Calculated properties

With r2SCAN meta-GGA, we obtain for a-Cu12Si16Zr72 (remark: a learned potential made the glass) a gravimetric density of 6.358 g/cm3, a ⟨CN⟩ of 12.1, an average nearest-neighbor bond length of 3.073 angstrom and a formation energy of -0.251 eV atom⁻¹.